First-principles data

compound & symmetry & method & remark & θCW [K] \\
\hline
Ba₂SrCo₂O₆ & R3̄m, #166 & r2SCAN+U & - & -99 \\
CaFeIrP₂ & I4̄m2, #119 & r2SCAN & With all its spins parallel, the crystal lies 33 meV per spin above this order in r2SCAN, which is far less than in the model. So its spins don't follow the model, and none of these values can be relied on & -486 \\